DFT results

With DFT (PBEsol), we obtain for Li3In2 (R-3m) (+3% shear strain between [1-100] and [0001]) a density of states within about 0.2 eV of the Fermi energy of 0.209 states/eV per atom, a direction-averaged ωp of 5.498 eV, a direction-averaged ρλ of 16.33 10⁻¹⁶ Ω m², a strain-induced change in total energy of 1.028 meV/atom and a stress in shear of 0.593 GPa.

With GW (G0W0@PBEsol), we obtain for cubic perovskite RbMgF3 (Pm-3m) a calculated minimum direct band gap of 11.40 eV.

Calculations on fcc Ba with DFT (PBEsol) yield a bulk elastic modulus of 8 GPa. In experiments on Ba (bcc, Im-3m), the bulk modulus is 9.6 GPa.

Calculations on TaTiW2 (P4/mmm) with r2SCAN meta-GGA yield a lowest optical phonon frequency at Γ (imaginary shown as negative) of 114.4 cm⁻¹.

With PBEsol+U, we obtain for rocksalt SrO a calculated minimum direct band gap of 3.275 eV. Experiment gives SrO (Fm-3m) a smallest direct gap of 5.79 eV (NaCl structure, 2 K, at X).

Calculations on Zn2AuGe (F-43m) with r2SCAN meta-GGA yield a density of states within about 0.2 eV of the Fermi energy of 0.450 states/eV per atom and a mean magnitude of the group velocity on the Fermi surface of 9.991 10⁵ m/s.

With PET-OMAD-S (machine-learned potential), we obtain for SnSi2 (P3m1) an average volume per atom of 24 Å3/atom.

Calculations on VZr2CN2 (I4mm) with MACE-MPA-0 (machine-learned potential) yield a lowest optical phonon frequency at Γ (imaginary shown as negative) of 68.31 cm⁻¹.